First-principles data

At the r2SCAN level, tetragonal V₇Mo₃Cr₂ [I4/mmm, No. 139] shows a bulk modulus of 161 GPa.
At the r2SCAN+rVV10 level, orthorhombic ordered La₂Se₀.₅S₂.₅ [Immm, No. 71] shows a bulk modulus of 66 GPa.
At the r2SCAN level, rhombohedral Ag₃NiSb₃S₈ [R3̄m, No. 166] shows a bulk modulus of 72 GPa.
At the r2SCAN+rVV10 level, TcBr4 [Pbca] shows a bulk modulus of 16 GPa.
At the r2SCAN level, ZnGeO₃ ilmenite shows a bulk modulus of 195 GPa.
According to r2SCAN, tetragonal NiPd₆Au [P4/mmm, No. 123] has a bulk modulus of 179 GPa.
At the r2SCAN level, tetragonal Hg₂GeSiP₄ [I4̄, No. 82] shows a bulk modulus of 80 GPa.
At the r2SCAN level, orthorhombic Au₂CuSi [Imm2, No. 44] shows a bulk modulus of 117 GPa.
At the r2SCAN+rVV10 level, C2H4Ba2F2O6S2 [P21/c] shows a bulk modulus of 43 GPa.
According to r2SCAN, CaYAgSn [F-43m] has a bulk modulus of 57 GPa.
At the r2SCAN level, orthorhombic CaLa₃GaSi₃ [Pmm2, No. 25] shows a bulk modulus of 62 GPa.
According to r2SCAN, tetragonal V₅IrPt₄ [P4/mmm, No. 123] has a bulk modulus of 230 GPa.
At the r2SCAN level, Y6N5F [C2/m] shows a bulk modulus of 150 GPa.
At the r2SCAN level, YPd7 [Fm-3m] shows a bulk modulus of 158 GPa.
According to r2SCAN, monoclinic Li₄AlSbO₆ [C2, No. 5] has a bulk modulus of 114 GPa.
According to r2SCAN, orthorhombic HoNiGe₂ [Cmcm, No. 63] has a bulk modulus of 113 GPa.